Computed values

* monoclinic HfO₂, space group P21/c, doped with ytterbium (6.25% of cation sites) and containing 1.56% compensating oxygen vacancies, zero external stress, random alloy modelled by one Hf₃₀Yb₂O₆₃ SQS: r2SCAN+rVV10 effective coordination number of Yb 6.3, average length of bonds to Yb 2.209 angstrom, effective coordination number of Hf 6.7, average length of bonds to Hf 2.125 angstrom, effective coordination number of O 3.4, average length of bonds to O 2.129 angstrom